Calculated properties

Compound, System, Theory, Remark, Initial-state O 1s binding-energy shift (relative to its element's mean in the defect-free film) [eV], Initial-state O 1s binding-energy shift (relative to the same atom without the defect) [eV]
a-GaZnO (Ga:Zn = 1:2), "O atom (bonded to 1 Ga and 3 Zn; 3.88 Å from the defect) at interstitial H (charge +1; as a hydroxyl; nearest metals Zn at 2.4 Å, Zn at 2.4 Å, Zn at 2.4 Å, Ga at 2.6 Å and Zn at 2.8 Å)", DFT-r2SCAN, "not checked against measurements; a learned potential made the glass; includes a lasting rearrangement of the glass; without the cell's charged background, about 0.2 eV higher per unit of positive charge; with the core hole its sign may differ", -0.14, 0.06